DFT results

Q: What does LC-ωPBE give for a Si dangling bond (backed by three Si, a centre of the Pb family) near the interface of SiO2 on Si0.75Ge0.25(110) with the in-plane lattice parameter of the Si0.75Ge0.25 fixed to that of Si (0.9 Å into the Si0.75Ge0.25 from interface 1, total charge 0, reaction: Si• + NH3 → Si-NH2 + H) (remark: one path at one site in one model; the bonds that change differ from those named; the released atom ends up bonded, not free; the products have a lower arrangement; not checked against measurements)?
A: The formation energy of the final state from the neutral dangling bond and gas-phase NH3 is 0.88 eV.